Simulation summary

According to r2SCAN, NaTlGeO4 (No. 62) has a mean Bader basin volume (Na) of 8.1 Å³, a mean Bader basin volume (Tl) of 16.4 Å³, a mean Bader basin volume (Ge) of 8.2 Å³ and a mean Bader basin volume (O) of 15.6 Å³.

According to r2SCAN, Li3VO4·6H2O (R3) has an energy above hull of 5 meV/atom, a cohesive energy of 4.04 eV/atom and a density of 1.76 g/cm³.

At the r2SCAN level, La7Pt2Te2 (No. 44) shows an energy of formation of -1.1 eV/atom.

At the r²SCAN+U level, MgCoSi2O6 (C2/c) shows a volume of 10 Å³/atom.

At the r2SCAN level, Hf6ZnBi2 (No. 189) shows a nearest neighbours (Hf–Zn) of 2.65 Å and a nearest neighbours (Hf–Bi) of 2.99 Å.

At the r2SCAN level, V2CuGa (No. 123) shows a mean Bader charge (V) of 0.65 e, a mean Bader charge (Cu) of -0.76 e and a mean Bader charge (Ga) of -0.54 e.

At the r2SCAN level, Pd2InBi (No. 57) shows a width of hyperbolic range of 0.00 eV and a mean interband ε2 from 800 to 2500 nm of 55.

According to r²SCAN+rVV10, PdSbSe3 (No. 11) has an interband ε2 (0.5 eV) of 57, an interband ε2 (0.75 eV) of 32, an interband ε2 (1 eV) of 28, an interband ε2 (1.25 eV) of 20, an interband ε2 (1.5 eV) of 17 and an interband ε2 (2 eV) of 22.

At the r2SCAN level, the 121Sb Mössbauer parameters of Cu2GaSbS4 (No. 31) shows an isomer shift against InSb (Sb) of -8.17 mm/s, a quadrupole coupling (Sb) of -2.37 mm/s, a field gradient Vzz (Sb) of 5.40 ×10²¹ V/m² and a field gradient's asymmetry (Sb) of 0.42.

At the r²SCAN+rVV10 level, Sn3P4 (No. 166) shows a mean Bader basin volume (Sn) of 22.5 Å³ and a mean Bader basin volume (P) of 25.0 Å³.

According to r2SCAN, Mg6PdBi2 (No. 189) has a field gradient Vzz (Pd) of 8.00 ×10²¹ V/m², a field gradient's asymmetry (Pd) of 0.00, a quadrupole coupling size (Pd) of 128 MHz, a highest NQR line (Pd) of 38.3 MHz, a field gradient Vzz (Bi) of 7.56 ×10²¹ V/m² and a field gradient's asymmetry (Bi) of 0.00.

According to r2SCAN, Hf5Rh4Zn (P4/mmm) has a field gradient Vzz (Zn) of 2.27 ×10²¹ V/m², a field gradient's asymmetry (Zn) of 0.00, a quadrupole coupling size (Zn) of 6.71 MHz and a highest NQR line (Zn) of 2.01 MHz.